DFT results

With PBEsol, we obtain for Al(111) with Ni in a quarter of its top layer (remark: the clean slab's structure differs between functionals; the added element's arrangement is assumed) a vacuum work function of 4.0 eV.